Computed values

We ran r2SCAN+rVV10 on Au₂HfAl(311) (Fm3̄m) and found that its electron work function is 4.2 eV.
When ScIn₃(111) (I4/mmm) is calculated with r2SCAN+rVV10, the electron work function is 4.0 eV.